crystal  space group  system  theory  remark  defect formation energy [eV]
AlSc3N4  P4/mmm  neutral N monovacancy (next to 6 Sc), 32-atom host supercell, chemical potentials taken from the elemental phases  GGA-PBE  doubtful: it includes the strain energy of another functional's geometry  3.81
willemite-II trisilicon tetranitride  I-43d  neutral H interstitial, 28-atom host supercell, chemical potentials taken from the elemental phases  SevenNet-l3i5 (machine-learned potential)  -  1.28
CdZn2S2Se  I-4m2  neutral Cu interstitial, 30-atom cell, from the pure elements  DFT-LDA  doubtful: it includes the strain energy of another functional's geometry  2.02
Zn2SSe  P-4m2  neutral Zn monovacancy, 32-atom host supercell, chemical potentials taken from the elemental phases  GGA-PBEsol  -  3.49
cadmium diarsenide (CdAs2)  I4122  neutral antisite Cd on the As sublattice, 24-atom simulation cell, As-rich chemical potentials  PET-OMAD-S (machine-learned potential)  -  1.55
Mg5CdO6  C2/m  neutral Cd-on-Mg antisite (site 2 of 3), 36-atom cell, from the pure elements  PBE+D3  doubtful: it includes the strain energy of another functional's geometry  3.76
InBi2SbTe6  Cm  neutral Te monovacancy (site 1 of 6), 30-atom host supercell, chemical potentials taken from the elemental phases  vdW-DF-cx  doubtful: it includes the strain energy of another functional's geometry  1.58
Mo3NbS8  Pmm2  neutral S monovacancy (site 3 of 4), 24-atom host supercell, chemical potentials taken from the elemental phases  PET-OMat-S (machine-learned potential)  doubtful: it includes the strain energy of another functional's geometry  2.50
MoWSe4  P-6m2  neutral Mo monovacancy, 24-atom host supercell, chemical potentials taken from the elemental phases  GGA-PBEsol  doubtful: it includes the strain energy of another functional's geometry  5.03
ThAu2Al2  P4/nmm  neutral Au-on-Th antisite, 30-atom cell, from the pure elements  optB86b-vdW  doubtful: it includes the strain energy of another functional's geometry  3.68
laitakarite (Bi4Se3)  R-3m  neutral Se vacancy (6-fold site), 28-atom cell, Se-rich  r²SCAN+rVV10  doubtful: it includes the strain energy of another functional's geometry  2.29
thiospinel Ti2LiS4  -  neutral Ti monovacancy, 28-atom host supercell, chemical potentials taken from the elemental phases  PET-OMAD-S (machine-learned potential)  -  4.39
In5PAs4  Cm  neutral antisite P on the In sublattice (site 3 of 5), 30-atom host supercell, chemical potentials taken from the elemental phases  r²SCAN  doubtful  2.60
Al3ScC3  P63/mmc  neutral Al monovacancy (3-fold site), 42-atom host supercell, chemical potentials taken from the elemental phases  r²SCAN  doubtful: it includes the strain energy of another functional's geometry  5.90
Cd2AgCCl  Pm  neutral Cl monovacancy, 30-atom host supercell, chemical potentials taken from the elemental phases  GGA-PBE  -  1.94
AgAl  P-6m2  neutral Al vacancy, 36-atom cell, Al-rich  GGA-PBE  doubtful: it includes the strain energy of another functional's geometry  -0.24
Al2Ga3N5  Cm  neutral antisite Al on the Ga sublattice (site 3 of 3), 30-atom host supercell, chemical potentials taken from the elemental phases  r²SCAN  doubtful: it includes the strain energy of another functional's geometry  -1.99
Al2PAs  R3m  neutral P vacancy, 52-atom cell, from the pure elements  DFT-LDA  -  4.21
ZrHf2S4Se2  C2/m  neutral antisite Se on the Hf sublattice, 27-atom host supercell, chemical potentials taken from the elemental phases  PET-OMAD-S+D3(BJ) (machine-learned potential)  -  5.11
Hf2GeSiO8  I-4  neutral Ge-on-Hf antisite (site 1 of 2), 24-atom cell, from the pure elements  SevenNet-0+D3(BJ) (machine-learned potential)  -  7.68
Hf2CN  P4/mmm  neutral antisite N on the C sublattice, 32-atom host supercell, chemical potentials taken from the elemental phases  GGA-PBEsol  -  -1.77
SnGeSi10  P1  neutral Li interstitial, 24-atom host supercell, chemical potentials taken from the elemental phases  GGA-PBE  -  0.20
Ni2LaSi  R-3m  neutral La monovacancy, 32-atom host supercell, chemical potentials taken from the elemental phases  r²SCAN  -  3.52
GeSi3O8  Immm  neutral Si monovacancy (site 1 of 2), 48-atom host supercell, chemical potentials taken from the elemental phases  GGA-PBEsol  -  14.49